Simulation summary

Crystal & Space group & Case & Theory & Remark & Formation energy per atom [eV atom⁻¹] & experiment \\
\hline
Ni4CuAgPb2 & Pmm2 & 1 + 1 superlattice & vdW-DF2 & doubtful: it includes the strain energy of another functional's geometry & 0.36 & - \\
Li2WS3 & R-3c & - & PET-OMat-S (machine-learned potential) & - & -0.81 & - \\
SnSiO4 & I-4m2 & - & LDA & doubtful: it includes the strain energy of another functional's geometry & -2.33 & - \\
Ta-Al compound Ta3Al & Cmcm & - & optB86b-vdW & - & -0.14 & Ta3Al (phase not stated): formation enthalpy -37.2 kJ/mol (298 K, Knudsen effusion mass spectrometry) \\
ZrSnS2Se2 & Cm & - & LDA & doubtful: it includes the strain energy of another functional's geometry & -0.90 & - \\